## monoclinic ReWSe4 [P21/m, #11]
PBE+D3(BJ) results
average nearest-neighbor distance at the 8-coordinate W site: 2.624 Å